At the HSE level, IrLi<sub>2</sub>TeSe<sub>5</sub> [P-1] shows a volume of 22 Å³/atom. At the r2SCAN+U level, Ni<sub>2</sub>O<sub>5</sub>As [C2/c] (remark: the magnetic order is undecided) shows a largest atomic moment of 1.64 μB, a magnetisation of 0.39 T, a size of the spin polarisation at Fermi level of 100 % and a lead of parallel spins over the best other order of 1.8 meV per magnetic atom. At the r²SCAN level, MoSi2-type Al<sub>2</sub>Os shows a volume of 14 Å³/atom. At the r²SCAN level, AlFe<sub>4</sub>NbTa<sub>2</sub> [P4/mmm] shows a calculated band gap of 0.0 eV. At the r2SCAN+U level, FeMnF<sub>6</sub> [P-3] shows a shear modulus of 33 GPa and a Young's modulus of 76 GPa. According to r²SCAN, the (10-1) surface of V3MnC2 [Pc] has a surface energy of 2.6 J/m2. At the r²SCAN level, Pt<sub>2</sub>Fe<sub>3</sub> [P4/mmm] shows an energy of formation of -0.3 eV/atom. At the r2SCAN+rVV10 level, the (101) surface plane of Mn<sub>3</sub>Cr<sub>2</sub> [I4/mmm] shows a surface energy of 2.1 J/m2. At the an optimally tuned hybrid (PBE-based) level, SnK<sub>2</sub>Si<sub>3</sub>O<sub>9</sub> [R3] shows a tuned share of exact exchange at short range of 33.3 % and a spread of the Wannier function that it's tuned on of 0.88 Å². According to r²SCAN, BiCa<sub>2</sub>O<sub>4</sub> [Pbam] has a density of 5.86 g/cm³, an energy above competing phases of 42 meV/atom, a cohesive energy of 4.87 eV/atom and a states at Fermi level of 0.31 per eV per atom. According to r²SCAN, the (112) surface plane of Ga<sub>4</sub>Fe<sub>2</sub>Li [I4/mmm] (remark: perhaps lowered by a distortion) has a surface energy of 1.1 J/m2. According to r2SCAN+U, Hf<sub>2</sub>FeCuO<sub>6</sub> [R3] has a density of 8.14 g/cm³ and an energy above competing phases of 121 meV/atom. According to r2SCAN+rVV10, MoTaHfSe<sub>6</sub> [P6<sub>3</sub>/m] has a net moment of 0.0 μB/atom. According to r²SCAN, Sc2Be3C3 [P63/mmc] has a density of 3.33 g/cm³, an energy above competing phases of -38 meV/atom and a cohesive energy of 5.80 eV/atom. According to r2SCAN+U, double perovskite OsFeSr<sub>2</sub>O<sub>6</sub> has an energy of formation of -2.3 eV/atom. At the r2SCAN+rVV10 level, the (001) surface plane of BiCdNa<sub>2</sub>KO [Cmcm] shows a work function of 2.8 eV.